Computed values

monoclinic InMoO$_4$(001) slab in P2$_1$/c, 3.6 Å thick
functional: TASK
ionization energy: 4.96 eV

Re2SeTe3 in P-1, sheet, 2 layers
functional: HSE06+D3
ionization energy: 5.07 eV

Mg5S4Se in I4/mmm, (100) surface, 7.4 Å film
functional: LDA
ionization energy: 4.80 eV

monoclinic PdSeO$_3$ (palladium selenite) in C2/m, ultrathin sheet, 2 ML
functional: HSE06
ionization energy: 6.16 eV

orthorhombic CuGdO$_3$(100) slab in Pnma, 6.2 Å thick
functional: HSE06
ionization energy: 6.66 eV

triclinic RuMo$_2$Te$_4$(100) slab in P-1, 13.8 Å thick
functional: LDA
ionization energy: 4.82 eV

rhombohedral Zn$_5$SSe$_3$Te(11-20) slab in R3m, 4.0 Å thick
functional: PBEsol+D3(BJ)
ionization energy: 5.94 eV

trigonal Mg$_2$SeI$_2$ in P-3m1, ultrathin sheet, 3 ML
functional: HSE06+D3
ionization energy: 6.74 eV

monoclinic Mg$_3$S$_2$Se(010) slab in Cc, 18.3 Å thick
functional: LDA
ionization energy: 6.46 eV

Cs2SnBrI3 in Immm, (100) surface, 5.8 Å film
functional: r2SCAN
ionization energy: 4.79 eV

trigonal Pb$_2$MgS$_2$Se(11-20) slab in P3m1, 8.1 Å thick
functional: r2SCAN+rVV10
ionization energy: 5.18 eV

trigonal AlSrSiH(11-20) slab in P3m1, 12.6 Å thick
functional: r2SCAN+D3(BJ)
ionization energy: 4.16 eV

monoclinic Sn$_2$CaRb$_2$Se$_4$(010) slab in C2/m, 4.2 Å thick
functional: r2SCAN
ionization energy: 4.72 eV

orthorhombic MnIn$_2$TeO$_8$(100) slab in Cmmm, 9.9 Å thick
functional: HSE06
remark: doubtful: the k-points may have missed a band edge, or a crossing of bands
ionization energy: 7.04 eV

trigonal PtSrPoO$_6$(11-20) slab in P312, 10.8 Å thick
functional: PBEsol
remark: doubtful: the cell isn't fully relaxed
ionization energy: 5.79 eV

monoclinic Al$_2$InNAs$_2$(010) slab in Cm, 3.7 Å thick
functional: HSE06
ionization energy: 6.06 eV